Calculated properties

We ran r²SCAN-D4/SMD//B3LYP-D4 on the aqueous reaction HF + SiF3(C(SiH3)3) → SiF4 + SiH3(CH(SiH3)2) (solutes in molecular (undissociated) form, 1 M in pure water, implicit solvation only) (remark: checked against only a few measurements; the continuum hydrates HF too weakly) and found that its Gibbs energy of reaction at 25 °C is -102.6 kJ/mol.